Calculated properties

Q: What does PET-OMAD-S+D3(BJ) (machine-learned potential) give for α-PbCsI<sub>3</sub>?
A: The shear modulus (Hill average) is 7.63 GPa, the Young's modulus (Hill average) is 19.93 GPa, the elastic constant C11 is 49.57 GPa, the elastic constant C12 is 0.92 GPa, the elastic constant C44 is 2.56 GPa and the Poisson's ratio (Hill average) is 0.306.

Task: estimate the PET-OMat-S (machine-learned potential) result for ordered InP<sub>0.5</sub>Sb<sub>0.5</sub> (space group #166).
Answer: shear modulus (Hill average) 18.54 GPa, Young's modulus (Hill average) 49.49 GPa, elastic constant C11 81.68 GPa, elastic constant C12 37.05 GPa, elastic constant C13 36.99 GPa and elastic constant C33 65.61 GPa

Task: estimate the SevenNet-l3i5 (machine-learned potential) result for ordered CuS<sub>0.875</sub>Se<sub>0.125</sub> (space group #156).
Answer: shear modulus (Hill average) 18.08 GPa, Young's modulus (Hill average) 51.01 GPa, elastic constant C11 118.0 GPa, elastic constant C12 84.95 GPa, elastic constant C13 78.51 GPa and elastic constant C33 136.3 GPa

Task: estimate the SevenNet-0 (machine-learned potential) result for Cd4S2TeSe (space group Amm2).
Answer: shear modulus (Hill average) 12.63 GPa, Young's modulus (Hill average) 34.48 GPa, highest zone-centre vibration of the computed cell 235.5 cm⁻¹, energy relative to the Pm order with 46% unlike pairs 9.731 meV/atom, Poisson's ratio (Hill average) 0.365 and longitudinal speed of sound in a polycrystal 3.428 km/s

Q: What does r2SCAN give for Sn<sub>2</sub>Mo (space group #180) (with the lattice vectors of MoPb<sub>2</sub>)?
A: The shear modulus (Hill average) is 44.94 GPa, the Young's modulus (Hill average) is 110.1 GPa, the elastic constant C11 is 102.9 GPa, the elastic constant C12 is 28.69 GPa and the elastic constant C13 is 47.42 GPa.

Task: estimate the MACE-MPA-0 (machine-learned potential) result for RuPd<sub>3</sub>Ge<sub>2</sub>Si<sub>2</sub> (space group #6).
Answer: shear modulus (Hill average) 58.08 GPa and Young's modulus (Hill average) 152.7 GPa

Task: estimate the PET-OMAD-S (machine-learned potential) result for MoNb (space group #65).
Answer: shear modulus (Hill average) 58.84 GPa, Young's modulus (Hill average) 160.9 GPa, Poisson's ratio (Hill average) 0.367, longitudinal speed of sound in a polycrystal 5.404 km/s, transverse speed of sound in a polycrystal 2.474 km/s and elastic Debye temperature 327.3 K
In experiments on Nb0.5Mo0.5 (alloy, bcc, Im-3m), the Debye temperature is 380 K (calorimetric).

Task: estimate the r2SCAN result for AlSc<sub>3</sub>Si (space group #221).
Answer: shear modulus (Hill average) 44.79 GPa, Young's modulus (Hill average) 109.0 GPa, elastic constant C11 178.0 GPa, elastic constant C12 7.37 GPa, elastic constant C44 28.20 GPa and Poisson's ratio (Hill average) 0.217

Q: What does PBE give for ordered Al<sub>0.5</sub>Ga<sub>0.5</sub>As (space group #31)?
A: The shear modulus (Hill average) is 38.94 GPa and the Young's modulus (Hill average) is 96.89 GPa.

Task: estimate the SevenNet-l3i5 (machine-learned potential) result for In2GaAl3N3As3 (space group Cm).
Answer: shear modulus (Hill average) 25.36 GPa, Young's modulus (Hill average) 68.95 GPa, Poisson's ratio (Hill average) 0.359, Vickers hardness (empirical estimate) 3.829 GPa, longitudinal speed of sound in a polycrystal 4.899 km/s and transverse speed of sound in a polycrystal 2.294 km/s

Task: estimate the PET-MAD-S 1.6 (machine-learned potential) result for Li2BiPF12 (space group P-1).
Answer: shear modulus (Hill average) 17.31 GPa, Young's modulus (Hill average) 39.78 GPa, Poisson's ratio (Hill average) 0.149, longitudinal speed of sound in a polycrystal 3.193 km/s, transverse speed of sound in a polycrystal 2.051 km/s and elastic Debye temperature 291.7 K

Task: estimate the PET-OMat-S (machine-learned potential) result for Ni<sub>3</sub>PdGe<sub>4</sub> (space group #6).
Answer: shear modulus (Hill average) 48.36 GPa and Young's modulus (Hill average) 129.0 GPa